Calculated properties

Within HSE06 on r²SCAN+rVV10 geometries, a free-standing (010) film of 6 cation layers cut from polar orthorhombic (Pca21) HfO2 (polar axis c, with 4 H2O taken up on each face per 26 Å² cell) (remark: not checked against measurements; some molecules are loosely bound and turn easily; sensitive to the arrangement of H) is found to have a magnitude of the difference between its faces' vacuum levels of 0.00 eV and a change in ionisation energy from the bare film (from the bulk band edge, mean of both faces) of 0.08 eV.